Simulation summary

crystal  symmetry  functional  result
C14H12Cl2O2  P-1  r2SCAN+rVV10  shear modulus 4.8 GPa; Young's modulus 12.8 GPa; Poisson ratio 0.33; density 1.56 g/cm³; hydrostatic bulk modulus 12.1 GPa; universal anisotropy index 3.6
C7H14N4OS  P-1  r2SCAN+rVV10  distance to the next valence band 0.05 eV
RbInSiO4  P31c  DFT (r2SCAN)  calculated least direct gap 3.50 eV
HfPd6Cu5  Cmmm  DFT (r2SCAN)  mean Bader basin volume (Hf) 12.0 Å³; mean Bader basin volume (Pd) 16.3 Å³; mean Bader basin volume (Cu) 11.5 Å³
RbAgBiCl6  C2  r2SCAN+rVV10  field gradient Vzz (Rb) -0.80 ×10²¹ V/m²; field gradient's asymmetry (Rb) 0.33; quadrupole coupling size (Rb) 2.57 MHz; highest NQR line (Rb) 1.31 MHz; field gradient Vzz (Ag) -8.07 ×10²¹ V/m²; field gradient's asymmetry (Ag) 0.02
Ce5Y3N8  R-3m  DFT (r2SCAN)  states at the Fermi level 0.74 per eV per atom
Ca2Rh3CuGe4  P-4m2  DFT (r2SCAN)  absorption of a small sphere in water (400 to 700 nm) 31 μm²/μm³; absorption of a small sphere in water (700 to 1350 nm) 3.9 μm²/μm³
potassium yttrium sulfate (KY(SO4)2)  R-3  DFT (r2SCAN)  electrons per atom (filled shells, O 2p) 4.9; band centre from the valence band top (filled shells, O 2p) -2.61 eV